First-principles data

## Rh3Al (I4/mmm)
DFT-r2SCAN results
a: 3.834 Å
unit-cell edge length c: 7.434 Å

## monoclinic In2Ga5P3Sb4 (Cm, monoclinic), N dopant on a P site (next to 4 In), 1 in 9
DFT-r2SCAN results
a: 7.266 Å
lattice constant b: 4.191 Å
unit-cell edge length c: 24.09 Å
mean distance between the dopant and its 4 nearest neighbours: 2.249 Å
relative change in volume per atom: -2.217 %